First-principles data

Crystal	System	Functional	Remark	Result
AlMe2Cl adsorbed on fluorinated rutile GeO2(110), with 5.6 terminal F and 5.6 bridging F per nm²	molecular adsorption, coverage 0.93 nm⁻²	r2SCAN+rVV10	the gap nearly closes, so it's sensitive to the cell and method; at best metastable, as a reacted form is lower in r2SCAN+rVV10	sum of the net atomic Bader charges over the adsorbate 0.43 e; vacuum level shift ΔE_vac due to adsorption -0.58 eV; adsorbate spin magnetic moment from Hirshfeld partitioning (absolute value) 0.39 Bohr magnetons
amorphous In-Ga-Zn-O (In:Ga:Zn = 2:3:1)	O atom (bonded to 2 In and 1 Ga; 3.15 Å from the defect) at an O vacancy (charge 0; the missing O was bonded to 1 In and 2 Ga; nearest metals In at 1.4 Å, Ga at 2.0 Å, Ga at 2.5 Å, Zn at 3.5 Å and Ga at 3.5 Å)	r2SCAN	such values missed their lab check; a learned potential made the glass	¹⁷O QCC (C_Q) 5.46 MHz; η_Q 0.26
a-HfO2 with an OH site density of 6.7 sites/nm²	reaction C5HF6O2* + H* → Hhfac at a full inhibitor layer of hexafluoroacetylacetone (enol) (bound by Hhfac + OH* → C5HO2F6* + H2O; 2.5 per nm²), simulation cell cross-section 1.19 nm²	transition-state theory on ωB97M-V//r2SCAN+rVV10	r2SCAN+rVV10 missed its lab check on layers' densities and losses; one patch of a glass that a learned potential made	Arrhenius activation energy of the forward reaction at 250 °C 1.76 eV; common logarithm of the forward-reaction rate coefficient in s⁻¹ at 250 °C -3.6; Arrhenius desorption energy E_des of the gaseous product, T = 250 °C 0.68 eV; log10 of the desorption rate constant of the gaseous product in s⁻¹ at 250 °C 12.4
anatase titanium(IV) oxide	substitutional Cu impurity at the Ti site, charge-state-specific ground-state geometry	DD-r2SCAN	the supercell may bias an open shell's anisotropy; not checked against measurements	linear strain dependence of the formation energy under in-plane biaxial tension on (001), defect charge -1, Fermi level pinned at the valence band edge -61 meV/%; strain derivative of the defect formation energy under uniaxial tension along [100], charge state -1, Fermi level at the VBM -24 meV/%